Within r2SCAN, Nb2Zr2HfN5 in R3m, rhombohedral (uniaxial [0001] strain of -0.5%) is found to have a lattice constant a of 3.192 Å, a cell parameter along the c axis of 38.75 Å, a theoretical density of 8.986 g/cm³, an average distance from each atom to its closest neighbor of 2.236 Å, a d_min(Zr–first shell) of 2.250 Å and a largest Zr–ligand distance in the first coordination shell of 2.309 Å.